Calculated properties

rhombohedral VMn5Si2 [R-3m]; DFT (r2SCAN); real part of the dielectric function at 633 nm 20; imaginary part of the relative permittivity at 633 nm 23
C12H4Br4O2 [P21/c]; r2SCAN+rVV10; C–H nearest-neighbor distance 1.08 Å; C–O nearest-neighbor distance 1.22 Å; NN C–C separation 1.35 Å; C–Br nearest-neighbor distance 1.88 Å
orthorhombic Y4GaSiN [Cmcm]; DFT (r2SCAN); interband contribution to ε_2 at 3 eV 8.8; interband contribution to ε_2 at 5 eV 7.0
trigonal AlSiTe3 [P-31m]; r2SCAN+rVV10; electron effective mass m_n* (density of states) 1.1 m0; effective density of states at the conduction band edge at 300 K 3.1e+19 cm⁻³; ΔE to next CB 0.00 eV; valence-band hole effective mass 0.54 m0; m_dh* 2.5 m0; effective density of states in the valence band at 300 K 1e+20 cm⁻³
Sc4AsSe3 [I4/mmm]; DFT (r2SCAN); formation enthalpy -1.79 eV per atom
NiAu6Zn12 [R-3m]; DFT (r2SCAN); CIELAB lightness 88; CIE 1976 a* coordinate -3; CIE 1976 b* coordinate 1; chroma C* 3
trigonal CsTlRhCl6 [P312]; r2SCAN+rVV10 shifted to the HSE06 gap; refractive index at 589 nm (E ⊥ c) 0.23; refractive index for 589 nm light polarised parallel to the c-axis 1.98
triclinic TlFe2AuCl8 [P-1]; r2SCAN+U+rVV10; Tl 6s electron count per atom (filled states) 2.0; centroid of the occupied Tl 6s PDOS (E_VBM = 0) -3.21 eV; Tl 6p electron count per atom (filled states) 0.7; Fe 3d electron count per atom (filled states) 5.8; centroid of the occupied Fe 3d PDOS (E_VBM = 0) -5.73 eV; Au 5d electron count per atom (filled states) 9.6
orthorhombic AgAu6Sb [Fmmm]; hybrid DFT (HSE06); calculated energy band gap 0.00 eV
orthorhombic TlCuPaTe3 [Cmcm]; r2SCAN+rVV10; magnitude of the Pa spin magnetic moment with spin-orbit coupling 0.96 μ_B
Ta3Nb2In [C2/m]; DFT (r2SCAN); plasma frequency ω_p 2.42 eV; Fermi velocity v_F (rms) 2.23 ×10⁵ m/s; ρ_0 × λ 20.5 ×10⁻¹⁶ Ω m²; ħω_p,min 2.37 eV; plasma frequency along the direction where it is highest 2.49 eV; ρλ product along the best axis 19.2 ×10⁻¹⁶ Ω m²
tetragonal Ni12IrGe3 [P4/mmm]; DFT (r2SCAN); density of states at the Fermi level with spin-orbit coupling 0.85 per eV per atom
monoclinic Sc6SiAs2S3 [C2/m]; DFT (r2SCAN); average imaginary part of the interband relative permittivity (800–2500 nm) 4.6
orthorhombic GeS2 (germanium disulfide) [Ibam]; r2SCAN+rVV10; mean Bader effective charge Q_B of Ge 1.44 e; mean Bader effective charge Q_B of S -0.72 e
tetragonal Ta4Nb4Au [I4/mmm]; DFT (r2SCAN); elastic stiffness constant C11 269 GPa; elastic stiffness constant C12 173 GPa; elastic stiffness constant C13 156 GPa; elastic stiffness constant C33 256 GPa; elastic stiffness constant C44 69.6 GPa; elastic stiffness constant C66 75.3 GPa
orthorhombic Ca2AlGe [Amm2]; DFT (r2SCAN); C_abs/V of a small sphere in water (400–700 nm) 17 μm²/μm³; C_abs/V of a small sphere in water (700–1350 nm) 5.0 μm²/μm³
Li6Ir2Ga [R-3m]; DFT (r2SCAN); CIELAB lightness 82; CIE 1976 a* coordinate -1; CIE 1976 b* coordinate 2; chroma C* 3
orthorhombic Ca3IrCu [Pmmn]; DFT (r2SCAN); formation enthalpy -0.24 eV per atom
hexagonal CrNi6Rh [P-6m2]; DFT (r2SCAN); spectral reflectance R(λ) at 450 nm 59 %; spectral reflectance R(λ) at 550 nm 66 %; spectral reflectance R(λ) at 633 nm 68 %; spectral reflectance R(λ) at 650 nm 67 %
Mg2CdO2(SO4) [P-1]; DFT (r2SCAN); electron effective mass m_e* at 18° to [110] 0.43 m0; electron effective mass m_e* at 19° to [01−1] 0.49 m0; electron effective mass m_e* at 12° to [1−1−1] 0.55 m0
CuInZrTe3 [Cmcm]; r2SCAN+rVV10; spectral reflectance R(λ) at 450 nm 45 %; spectral reflectance R(λ) at 550 nm 48 %; spectral reflectance R(λ) at 633 nm 49 %; spectral reflectance R(λ) at 650 nm 49 %
trigonal V4Cr3Fe2 [P-3m1]; r2SCAN with spin–orbit coupling; magnetocrystalline anisotropy energy per unit volume 0.17 MJ/m³; anisotropy energy E_ani 0.013 meV per magnetic atom
NaLi4I5 [I4/mmm]; r2SCAN+rVV10; E(VB) − E(VB−1) 0.00 eV
Pb2RuO5 [I4mm]; r2SCAN with spin–orbit coupling; E_g (r2SCAN+SOC) 0.99 eV
orthorhombic Sr2Pt2Ga [Immm]; DFT (r2SCAN); Sr 4d projected DOS at the Fermi level (states/eV per Sr atom) 0.28; Pt 5d projected DOS at the Fermi level (states/eV per Pt atom) 0.19; Ga 4s projected DOS at the Fermi level (states/eV per Ga atom) 0.050; Ga 4p projected DOS at the Fermi level (states/eV per Ga atom) 0.65
C9H8N2S5 [P-1]; hybrid DFT (HSE06); calculated E_g (direct) 2.87 eV; calculated E_gap with SO coupling 2.82 eV
PtCu3Zn [C2/m]; DFT (r2SCAN); V/N 12.7 Å³ per atom
rhombohedral BiMnSe2 [R-3m]; r2SCAN+rVV10; magnitude of the Mn spin magnetic moment with spin-orbit coupling 3.83 μ_B; net spin moment with SOC 3.94 μB per formula unit
hexagonal LuYO3 [P6_3/mmc]; DFT (r2SCAN); B/G ratio 2.27; longitudinal sound velocity 5.85 km/s; transverse elastic wave velocity v_t 3.08 km/s; average speed of sound 3.44 km/s; Debye characteristic temperature 419 K; minimal lattice thermal conductivity (k_min) 1.1 W/mK
HfTiRuRh [F-43m]; DFT (r2SCAN); density of states at the Fermi level with spin-orbit coupling 0.85 per eV per atom; spin-orbit-corrected cohesive energy E_coh 6.31 eV per atom
BaPdSnGe2 [I4mm]; DFT (r2SCAN); real part of the dielectric function at 633 nm 0.40; imaginary part of the relative permittivity at 633 nm 16
Hf2PdPt [Pmn21]; DFT (r2SCAN); real part of the dielectric function at 633 nm 2.3; imaginary part of the relative permittivity at 633 nm 19